HfTa$_2$C$_3$ (001) (I4/mmm) (20.2 Å film) was studied in DFT (PBEsol), where its mean density of states in a window of roughly ±0.2 eV centred on E$_F$ equals 0.328 states/eV per atom.

A tin atom occupying an aluminum lattice site ($\mathrm{Sn_{Al}}$) (site 2 of 4) in Al$_4$Se$_3$S (P3m1) (1 in 16) was studied in r2SCAN+D3(BJ), where its calculated largest energy gap near the Fermi level equals 1.405 eV and its calculated E$_{gap}$ (HOMO-LUMO) equals 0.000 eV.

The (11-20) surface of CoVP2 (P63/mmc) (8.2 Å film) was studied in MACE-MPA-0 (machine-learned potential), where its specific surface energy equals 1.85 J/m2.

Mg3NiC4 (Immm) was studied in DFT (PBE), where its mean density of states in a window of roughly ±0.2 eV centred on E$_F$ equals 0.320 states/eV per atom.

ReAg$_2$Cl$_6$ (R$\bar{3}$) was studied in HSE06@PBE, where its calculated band-gap energy equals 2.29 eV.

Within MACE-MPA-0+D3(BJ) (machine-learned potential), aluminum monoxycarbide (11$\bar{2}$0) (P$\bar{6}$m2) (5.2 Å film) is found to have a specific surface energy of 1.67 J/m2.

Al3In3WO12 (R3) was studied in MACE-MPA-0 (machine-learned potential), where its cell volume per atom equals 11.3 Å³/atom.

hcp manganese metal (0001) (P6$_3$/mmc) (12.0 Å film) was studied in DFT (PBE) (remark: doubtful), where its average nearest-neighbour interatomic distance equals 2.377 Å, its vertical distance between the film's topmost and bottommost nuclei equals 9.873 Å and its smallest interatomic separation equals 2.360 Å.

Within DFT (PBE), RhCoAl$_2$ (P4/mmm) is found to have a formation energy from the elements of -0.83 eV per atom.

A silver atom occupying a magnesium lattice site ($\mathrm{Ag_{Mg}}$) (site 1 of 3) in Mg$_4$H$_7$F (Amm2) (1 in 8) was studied in AM05, where its ΔE$_{sub}$ equals 3.37 eV.

A 2D form of MnPtS$_4$ (P2/m) (1 layer) was studied in DFT (PBE), where its CBM depth below vacuum equals 5.46 eV.

Within PW91, a 2D form of boron nitride (P$\bar{6}$m2) (1 layer) (remark: doubtful) is found to have an electron effective mass of 0.94 m_e.

Within DFT (PBEsol), TaNbC$_2$ (11$\bar{2}$0) (P$\bar{6}$m2) (3.7 Å film) is found to have a mean density of states in a window of roughly ±0.2 eV centred on E$_F$ of 0.302 states/eV per atom.

A neutral silicon-site vacancy ($\mathrm{V_{Si}}$) (next to 3 Si and 1 Sn) in Si$_3$Ge$_2$Sn (P3m1) (24-atom cell) was studied in DFT (PBEsol), where its mean density of states in a window of roughly ±0.4 eV centred on E$_F$ equals 0.275 states/eV per atom.

Within r2SCAN meta-GGA, NaAlGe (100) (P4/nmm) (4.2 Å film) is found to have a CBM depth below vacuum of 2.88 eV.

Within HSE06@PBE, Al3P2As (Imm2) is found to have a calculated minimum vertical band gap of 2.256 eV.